First-principles data

RPBE//rev-vdW-DF2 predicts that the reaction cod* → cyclo[CCH₂CH₂CHCHCH₂CH₂CH]* + H* on Ir(100) (cod: 1,5-cyclooctadiene) (remark: not checked against measurements) has a reaction energy for separately adsorbed reactants and products of -0.06 eV.

HSE06-D3(BJ)//r2SCAN+rVV10 predicts that the etch step F2(g) → 2 F (each on 2 Zr), with the surface's Zr-O and O-O formed, and Zr-O parted (F2 breaking its F-F bond) on bare (001) surface of monoclinic ZrO₂ (1.07 nm² supercell) (remark: not checked against measurements; other bonds change too; the surface is metastable, as it has a lower form) has a reaction energy relative to the separated reactants of -6.06 eV.

optB88-vdW//rev-vdW-DF2 predicts that the CH₃OH* → CH₂OH* + H* step on ruthenium(0001) carrying 1.9 preadsorbed 1,3-cyclohexadiene (chd) molecules per nm² (1.59 nm² cell, chd: 1,3-cyclohexadiene) (remark: not checked against measurements) has a reaction energy for separately adsorbed reactants and products of 0.07 eV.

r2SCAN+rVV10//rev-vdW-DF2 gives SiI₂N(CH₃)₂* → N(CH₃)₂* + SiI₂* on Si/Ti-terminated Ti₅Si₃(0001) (remark: not checked against measurements; run without spin, with rev-vdW-DF2's change with spin added; the program warned about an electronic state) a reaction energy for separately adsorbed reactants and products of -0.23 eV.

r2SCAN+rVV10//rev-vdW-DF2 predicts that the reaction Al(CH₃)₂* + CuI* → Al(CH₃)₂I* + Cu* on Al/Cu-terminated θ-CuAl₂(101) (remark: this method puts whole depositions too far uphill; an adsorbate has partly split) has a reaction energy for separately adsorbed reactants and products of 0.08 eV.

RPBE//rev-vdW-DF2 predicts that the reaction SiCl3N(CH3)2* → N(CH3)2* + SiCl3* on Co/Si-terminated CoSi2(110) (remark: not checked against measurements) has a reaction energy for separately adsorbed reactants and products of -0.57 eV.

rev-vdW-DF2 predicts that the decomposition of surface-bound COH to surface-bound CO and hydrogen adatom on Rh(100) (remark: not checked against measurements) has a reaction energy for separately adsorbed reactants and products of -0.64 eV.

r2SCAN+rVV10 gives the reaction Al-O + HCl → Al-Cl + H-O of one molecule with one Al-O bond in glassy LaAlO₃ (at one 1.74 Å bond picked for a low transition state and for a low product, with the attacked Al bonded to 4 O, and the leaving O to 2 Al and 1 La at angles of 121° and 143° to the bond) (remark: this method missed its lab check on reaction energies; a learned potential made the glass; other bonds change too; the search is unsure in glasses with a metal; the molecule splits at another bond first; the attacked bond doesn't fully break) a reaction energy ΔE referenced to the isolated molecule and the bare glass, negative if favorable of -1.54 eV.

rev-vdW-DF2 on r2SCAN+rVV10 geometries predicts that the reaction Sn-O + NH3 → Sn-NH2 + H-O of one molecule with one Sn-O bond in glassy SnO₂ (one bond chosen for a low-lying TS, d(Sn–O) = 2.01 Å, ∠Sn–O–Sn = 132° and 138° from this bond, 6 O on the attacked Sn, 3 Sn on the leaving O) (remark: the same calculation in r2SCAN+rVV10 missed its lab check on reaction energies; a learned potential made the glass; other bonds change too; the search is unsure in glasses with a metal; the attacked bond doesn't fully break) has a reaction energy ΔE referenced to the isolated molecule and the bare glass, negative if favorable of -0.05 eV.

optB88-vdW//rev-vdW-DF2 gives H₂(ads) → 2 H(ads) on Si-terminated TaSi₂(101̄2), Si precoverage 11.8 nm⁻² (supercell area of 1.53 nm²) (remark: not checked against measurements) a reaction energy for separately adsorbed reactants and products of -1.11 eV.

optB88-vdW//rev-vdW-DF2 gives the reaction HI* + F* → HF* + I* on Mo(110) precovered with 10.7 F per nm² (supercell area of 1.12 nm²) (remark: not checked against measurements; an adsorbed state may be short-lived; the layer rearranges into a higher form than its reference, and a lower one may exist; the layer has a lower arrangement that the search missed) a reaction energy for separately adsorbed reactants and products of -0.94 eV.

RPBE//r2SCAN+rVV10 predicts that the etch step (*Si)2(*SiH)SiH + OH(g) → (*Si)2(*SiH)Si• + H2O(g) (OH• taking H) on Si(100)-2×1 with the dangling bond of every dimer atom saturated by one H (cell area 1.18 nm²) (remark: not checked against measurements) has a relative energy of the separated products (separated reactants = 0) of -1.85 eV, an energy of the adsorbed products relative to the separated reactants of -1.77 eV and a desorption energy E_des of the volatile product of -0.08 eV.

RPBE//rev-vdW-DF2 predicts that the reaction of adsorbed Al(CH₃)₂ with adsorbed ZrCl₄ to adsorbed Al(CH₃)₂Cl and adsorbed ZrCl₃ on Al-terminated D0₂₃-ZrAl₃(110) (remark: this method puts whole depositions too far uphill) has a reaction energy for separately adsorbed reactants and products of 0.41 eV.

optB88-vdW//rev-vdW-DF2 gives the decomposition of surface-bound CH₂C(O)CHCHCHCH to surface-bound CH₂C(O)CHCHCHC and hydrogen adatom on Pt(111) (remark: not checked against measurements) a reaction energy for separately adsorbed reactants and products of 0.27 eV.

rev-vdW-DF2 gives the reaction CF4* → CF3* + F* on Co(0001) (remark: not checked against measurements) a reaction energy for separately adsorbed reactants and products of -0.47 eV.

rev-vdW-DF2 gives the reaction Cu(CF2C(O)CHC(CF3)O)(hfac)* → Cu(hfac)* + CF2C(O)CHC(CF3)O* on Al/Cu-terminated η2-CuAl(001) (axes b < c < a) (hfac: hexafluoroacetylacetonate) (remark: this method puts whole depositions too far uphill) a reaction energy for separately adsorbed reactants and products of -1.10 eV.

HSE06-D3(BJ)//r2SCAN+rVV10 predicts that the reaction Ga(C2H5)2* → GaH(C2H5)* + C2H4(g) (β-hydride elimination; the group's β H atom goes to the Ga atom that bore the alkyl) at the two atoms of one dimer (Ge-Ga(C2H5)2 and Ge-H) on otherwise H-saturated Ge(001)(2×1) (2.56 nm² supercell) (remark: not checked against measurements) has a net reaction energy to the desorbed, separated products of 1.61 eV, a reaction energy to the adsorbed products, before desorption of 0.99 eV and an energy of desorption of the gaseous product of 0.61 eV.

RPBE//r2SCAN+rVV10 gives the etch step H2O2(g) → H2O (near the surface, with no covalent bond to it) + O (on the site's neighbour Ge and a further Ge), with the surface's Ge-Ge parted (the first reaction of H2O2 near the Si-Ge back bond of (*Ge)(*GeH)(*Si)SiH) on Si0.5Ge0.5(100)-(2×1), with one H on each dimer atom (near the site: one Ge that starts bonded to Si at 2.40, Ge at 2.43, Ge at 2.45 and Ge at 2.45 Å, 1.22 nm² cell) (remark: not checked against measurements; a structure isn't fully relaxed; one random arrangement of the alloy) a product energy relative to the separated reactants of -1.27 eV.

rev-vdW-DF2//r2SCAN+rVV10 predicts that the ligand transfer F* + SiCl2(CH3)2 → Cl* + SiFCl(CH3)2, which hands Cl to a top Sc atom (originally bonded to 6 F) on ScF₃(100) (6-fold coordinated site) (1.62 nm² supercell) (remark: not checked against measurements; other bonds change too) has a reaction energy from the strongest-bound state located to the separated products of 1.08 eV.

RPBE//rev-vdW-DF2 gives the reaction Ru(cyclo[CCHCHCHCH])* → Ru* + cyclo[CCHCHCHCH]* on Al/Ru-terminated RuAl(110) (remark: this method puts whole depositions too far uphill; an adsorbate's ring lies on the surface, and has nearly left its metal) a reaction energy for separately adsorbed reactants and products of 0.88 eV.

RPBE//rev-vdW-DF2 predicts that SiH₄(ads) → SiH₃(ads) + H(ads) on MoSi₂(112) (tetragonal, Si termination, Cl precoverage 4.8 nm⁻²) (supercell area of 1.24 nm²) (remark: not checked against measurements; the surface itself rearranges; the layer rearranges into a higher form than its reference, and a lower one may exist) has a reaction energy for separately adsorbed reactants and products of 0.11 eV.

RPBE//r2SCAN+rVV10 predicts that the reaction O-H* + (O)2GaMe* → (O)3Ga* + CH4 (later ligand exchange; following O-H* + GaMe3 → O-GaMe2* + CH4 and then O-H* + O-GaMe2* → (O)2GaMe* + CH4; the grafted Ga is bonded to three O of the surface) on hydroxylated monoclinic HfO2(001), with 7.6 bridging OH per nm² (1.06 nm² cell) (remark: not checked against measurements; may be largely strain) has an E(separated products) − E(initial state) of 1.08 eV, a reaction energy to the adsorbed products, before desorption of 1.17 eV and a volatile by-product desorption energy of -0.08 eV.

optB88-vdW//rev-vdW-DF2 gives the reaction Ni(tmeda)* → Ni(CH3N(CH3)CH2CHN(CH3)CH3)* + H* on Ni/Si-terminated NiSi(010) (axes b < a < c) (tmeda: tetramethylethylenediamine) (remark: this method puts whole depositions too far uphill) a reaction energy for separately adsorbed reactants and products of -0.46 eV.

RPBE//rev-vdW-DF2 gives the reaction Hf(MeCp)2* → Hf(MeCp)* + (MeCp)* on Hf/N-terminated HfN(100) (remark: this method puts whole depositions too far uphill) a reaction energy for separately adsorbed reactants and products of -0.10 eV.